Computed values

Cs2CuAmBr6 in Fm-3m by r²SCAN+rVV10 -> mean atomic volume 33.1 Å³/atom
V-W-Mo compound VW₄Mo in #12 by r2SCAN -> n(V 3d) per atom summed over filled states 3.9, band center ε_3d − E_F of occupied V states -1.93 eV, n(W 5d) per atom summed over filled states 4.9, band center ε_5d − E_F of occupied W states -2.87 eV, n(Mo 4d) per atom summed over filled states 5.2, band center ε_4d − E_F of occupied Mo states -2.99 eV
Na5EuTaAs4 in Cc by r²SCAN+rVV10 -> net spin moment 0.64 μB per atom
KTlGa2Cl8 in R-3 by r²SCAN+rVV10 -> n(K 3p) per atom summed over filled states 6.0, potassium 3p band centre (filled states only, valence band top at zero) -11.09 eV, n(Tl 6s) per atom summed over filled states 2.0, thallium 6s band centre (filled states only, valence band top at zero) -2.27 eV, n(Tl 6p) per atom summed over filled states 0.6, n(Ga 4s) per atom summed over filled states 0.8